Calculated properties

- Os3Al2Ge3 (P-4n2): DFT (r2SCAN) total magnetic moment per atom 0.00 μB per atom
- B5 P3 S3 (Pmm2, #25): DFT (r2SCAN) total magnetic moment per atom 0.00 μB per atom